DFT results

HSE06 predicts that an N dangling bond (backed by two Al and one Ga) with added H near the interface of Si3N4 on the polar faces of Al0.25Ga0.75N (1.0 Å into the Al0.25Ga0.75N from interface 2, the N face, (000-1), of Al0.25Ga0.75N against Si3N4) (remark: one site in one model; a lower structure may be missing; not checked against measurements) has a H binding energy, E_F at the valence band top of Al0.25Ga0.75N, reference interstitial H 5.8 Å into Al0.25Ga0.75N, positive when bound of 0.80 eV, an E_b (positive = bound) vs. H_i at 5.8 Å depth in Al0.25Ga0.75N, E_F = (E_V + E_C)/2 of Al0.25Ga0.75N of 2.24 eV and a H trapping energy relative to the H interstitial 5.8 Å into Al0.25Ga0.75N (positive = bound), E_F = E_C of Al0.25Ga0.75N of 1.32 eV.